Computed values

Compound; System; Theory; Remark; Result
isolated neutral Be–Be diatomic system; lowest electronic state found, interaction energy divided by the bare nuclear Coulomb repulsion; scalar-relativistic r2SCAN; not checked against measurements; "Coulomb screening function at an internuclear distance of 0.25 Å 0.357; Coulomb screening function at an internuclear distance of 0.3 Å 0.297; Coulomb screening function at an internuclear distance of 0.35 Å 0.247; Coulomb screening function at an internuclear distance of 0.4 Å 0.206; Coulomb screening function at an internuclear distance of 0.45 Å 0.173; Coulomb screening function at an internuclear distance of 0.5 Å 0.147"
pair of neutral Ne and Br atoms in vacuum; lowest electronic state found, interaction energy divided by the bare nuclear Coulomb repulsion; scalar-relativistic r2SCAN; not checked against measurements; "Coulomb screening function at an internuclear distance of 1 Å 0.0111; Coulomb screening function at an internuclear distance of 1.1 Å 0.00793; Coulomb screening function at an internuclear distance of 1.2 Å 0.00581; Coulomb screening function at an internuclear distance of 1.3 Å 0.00436; Coulomb screening function at an internuclear distance of 1.4 Å 0.00330; Coulomb screening function at an internuclear distance of 1.5 Å 0.00248"
pair of neutral Cr and Ta atoms in vacuum; lowest electronic state found, interaction energy divided by the bare nuclear Coulomb repulsion; scalar-relativistic r2SCAN; not checked against measurements; "Coulomb screening function at an internuclear distance of 0.3 Å 0.115; Coulomb screening function at an internuclear distance of 0.35 Å 0.0895; Coulomb screening function at an internuclear distance of 0.4 Å 0.0694; Coulomb screening function at an internuclear distance of 0.45 Å 0.0543; Coulomb screening function at an internuclear distance of 0.5 Å 0.0430; Coulomb screening function at an internuclear distance of 0.6 Å 0.0278"
pair of neutral Zn and Au atoms in vacuum; lowest electronic state found, interaction energy divided by the bare nuclear Coulomb repulsion; scalar-relativistic r2SCAN; not checked against measurements; "Coulomb screening function at an internuclear distance of 1.4 Å 0.00121; Coulomb screening function at an internuclear distance of 1.5 Å 0.000788; Coulomb screening function at an internuclear distance of 1.6 Å 0.000495; Coulomb screening function at an internuclear distance of 1.8 Å 0.000149; Coulomb screening function at an internuclear distance of 2 Å -1.19e-05; Coulomb screening function at an internuclear distance of 2.2 Å -7.81e-05"
pair of neutral Sn and Hf atoms in vacuum; lowest electronic state found, interaction energy divided by the bare nuclear Coulomb repulsion; scalar-relativistic r2SCAN; "not checked against measurements; lacks spin-orbit coupling, which matters here"; "Coulomb screening function at an internuclear distance of 1.1 Å 0.00375; Coulomb screening function at an internuclear distance of 1.2 Å 0.00270; Coulomb screening function at an internuclear distance of 1.3 Å 0.00194; Coulomb screening function at an internuclear distance of 1.4 Å 0.00138; Coulomb screening function at an internuclear distance of 1.5 Å 0.000975; Coulomb screening function at an internuclear distance of 1.6 Å 0.000679"
pair of neutral Fe and Ba atoms in vacuum; lowest electronic state found, interaction energy divided by the bare nuclear Coulomb repulsion; scalar-relativistic r2SCAN; not checked against measurements; "Coulomb screening function at an internuclear distance of 0.3 Å 0.127; Coulomb screening function at an internuclear distance of 0.35 Å 0.0996; Coulomb screening function at an internuclear distance of 0.4 Å 0.0798; Coulomb screening function at an internuclear distance of 0.45 Å 0.0638; Coulomb screening function at an internuclear distance of 0.5 Å 0.0506; Coulomb screening function at an internuclear distance of 0.6 Å 0.0327"
pair of neutral Sb and W atoms in vacuum; lowest electronic state found, interaction energy divided by the bare nuclear Coulomb repulsion; scalar-relativistic r2SCAN; not checked against measurements; "Coulomb screening function at an internuclear distance of 0.4 Å 0.0608; Coulomb screening function at an internuclear distance of 0.45 Å 0.0472; Coulomb screening function at an internuclear distance of 0.5 Å 0.0374; Coulomb screening function at an internuclear distance of 0.6 Å 0.0245; Coulomb screening function at an internuclear distance of 0.7 Å 0.0163; Coulomb screening function at an internuclear distance of 0.8 Å 0.0110"
an isolated pair of neutral Si and Xe atoms; lowest electronic state found, the interaction energy over the bare nuclei's repulsion; scalar-relativistic r2SCAN; not checked against measurements; "Coulomb screening function at an internuclear distance of 0.6 Å 0.0463; Coulomb screening function at an internuclear distance of 0.7 Å 0.0331; Coulomb screening function at an internuclear distance of 0.8 Å 0.0237; Coulomb screening function at an internuclear distance of 0.9 Å 0.0175; Coulomb screening function at an internuclear distance of 1 Å 0.0134; Coulomb screening function at an internuclear distance of 1.1 Å 0.0103"